Computed values

DD-r²SCAN run on gallium(III) arsenide (GaAs), carbon-gallium pair (C_As–Ga_As), lowest formation energy configuration for each q (remark: the spin is unsure) finished: relaxation volume (charge 0) = -18.1 Å³, slope of the formation energy with tensile biaxial strain in the (001) plane (charge 0, minimum over orientations) = 73 meV/%, slope of the formation energy with tensile biaxial strain in the (001) plane (charge 0, maximum over orientations) = 130 meV/%, slope of the formation energy with tensile strain under uniaxial stress along [110] (charge 0, minimum over orientations) = 3 meV/%, slope of the formation energy with tensile strain under uniaxial stress along [110] (charge 0, maximum over orientations) = 85 meV/%
HSE06 run on monoclinic hafnium dioxide, calcium-vacancy pair (Ca_Hf–V_O), lowest formation energy configuration for each q (remark: not checked against measurements) finished: relaxation volume (charge -1, Fermi level at the valence band top) = 5.4 Å³, relaxation volume (charge -1, Fermi level at the conduction band bottom) = 5.4 Å³
DD-r²SCAN run on 4H-carborundum, boron-beryllium pair (B_C–Be_Si), lowest formation energy configuration for each q (remark: not checked against measurements) finished: relaxation volume (charge -1, Fermi level at the valence band top) = 4.4 Å³, relaxation volume (charge -1, Fermi level at the conduction band bottom) = 3.9 Å³, slope of the formation energy with tensile biaxial strain in the (001) plane (charge -1, Fermi level at the valence band top) = -56 meV/%, slope of the formation energy with tensile strain under uniaxial stress along [100] (charge -1, Fermi level at the valence band top, minimum over orientations) = -67 meV/%, slope of the formation energy with tensile strain under uniaxial stress along [100] (charge -1, Fermi level at the valence band top, maximum over orientations) = 0 meV/%
HSE06 run on α-aluminium oxide in #167, carbon-zinc pair (C_O–Zn_Al), lowest formation energy configuration for each q (remark: not checked against measurements) finished: relaxation volume (charge +1, Fermi level at the valence band top) = 9.0 Å³, relaxation volume (charge +1, Fermi level at the conduction band bottom) = 17.2 Å³, slope of the formation energy with tensile biaxial strain in the (001) plane (charge +1, Fermi level at the valence band top) = -230 meV/%, slope of the formation energy with tensile strain under uniaxial stress along [100] (charge +1, Fermi level at the valence band top, minimum over orientations) = -196 meV/%, slope of the formation energy with tensile strain under uniaxial stress along [100] (charge +1, Fermi level at the valence band top, maximum over orientations) = -2 meV/%
DD-r²SCAN run on α-quartz silicon dioxide in #154, hafnium-hydrogen pair (Hf_Si–Hᵢ), lowest formation energy configuration for each q (remark: not checked against measurements) finished: relaxation volume (charge +1, Fermi level at the valence band top) = 18.2 Å³, relaxation volume (charge +1, Fermi level at the conduction band bottom) = 38.9 Å³, slope of the formation energy with tensile biaxial strain in the (001) plane (charge +1, Fermi level at the valence band top) = -72 meV/%, slope of the formation energy with tensile strain under uniaxial stress along [100] (charge +1, Fermi level at the valence band top, minimum over orientations) = -79 meV/%, slope of the formation energy with tensile strain under uniaxial stress along [100] (charge +1, Fermi level at the valence band top, maximum over orientations) = 27 meV/%
HSE06 run on monoclinic zirconium oxide in #14, magnesium-niobium pair (Mg_Zr–Nb_Zr), lowest formation energy configuration for each q (remark: the pair may not be bound; not checked against measurements) finished: relaxation volume (charge -3, Fermi level at the valence band top) = 2.1 Å³, relaxation volume (charge -3, Fermi level at the conduction band bottom) = 3.8 Å³
r2SCAN run on wurtzite AlN in P63mc, S on N's site next to Zn on Al's site, in its lowest form at each charge (remark: not checked against measurements) finished: relaxation volume (charge +1, Fermi level at the valence band top) = 14.7 Å³, relaxation volume (charge +1, Fermi level at the conduction band bottom) = 21.5 Å³, slope of the formation energy with tensile biaxial strain in the (001) plane (charge +1, Fermi level at the valence band top) = -253 meV/%, slope of the formation energy with tensile strain under uniaxial stress along [100] (charge +1, Fermi level at the valence band top, minimum over orientations) = -103 meV/%, slope of the formation energy with tensile strain under uniaxial stress along [100] (charge +1, Fermi level at the valence band top, maximum over orientations) = -84 meV/%
DD-r²SCAN run on diamond-cubic Ge in Fd-3m, In on Ge's site next to S on Ge's site, in its lowest form at each charge finished: relaxation volume (charge -1, Fermi level at the valence band top) = 13.1 Å³, relaxation volume (charge -1, Fermi level at the conduction band bottom) = 5.3 Å³, slope of the formation energy with tensile biaxial strain in the (001) plane (charge -1, Fermi level at the valence band top, minimum over orientations) = -98 meV/%, slope of the formation energy with tensile biaxial strain in the (001) plane (charge -1, Fermi level at the valence band top, maximum over orientations) = -38 meV/%, slope of the formation energy with tensile strain under uniaxial stress along [110] (charge -1, Fermi level at the valence band top, minimum over orientations) = -99 meV/%, slope of the formation energy with tensile strain under uniaxial stress along [110] (charge -1, Fermi level at the valence band top, maximum over orientations) = 3 meV/%